DFT results

Crystal	System	Functional	Remark	Isotropic ²⁷Al hyperfine coupling a [MHz]	Axial ²⁷Al hyperfine coupling b (A∥ = a + 2b) [MHz]
sapphire (aluminum oxide)	Ge–Zn complex (Ge_Al–Zn_Al), charge -1, spin 1/2, about C3 symmetry, nucleus: Al with 6 O at 1.85 to 2.00 Å, 3.56 Å from the atom with the most spin, mean of 3 alike	HSE06	this charge is never the stable one; the isotropic part lacks core polarization	3.62	0.71
aluminum nitride	O–Y complex (O_N–Y_Al), charge 0, spin 1/2, about C1 symmetry, nucleus: Al with 4 N at 1.87 to 1.90 Å, 3.09 Å from the atom with the most spin	DD-PBE0 on HSE06 geometries	this charge is never the stable one; the isotropic part lacks core polarization	30.7	1.39